Formula; Symmetry; Theory; Near-Fermi-level density of states (DOS, window half-width ≈ 0.2 eV) [states/eV per atom]
MoReS₄; Cm, monoclinic; optB88-vdW; 0.515